Simulation summary

compound & space group & system & functional & surface energy γ [J/m2] \\
\hline
ZnBi2F8 & C2/m & (010)-oriented surface, 11.0 Å film & PET-MAD-S 1.6 (machine-learned potential) & 0.47 \\
ordered In0.5Ga0.5S & C2/c & (010)-oriented surface, 11.9 Å film & PET-OMAD-S (machine-learned potential) & 0.21 \\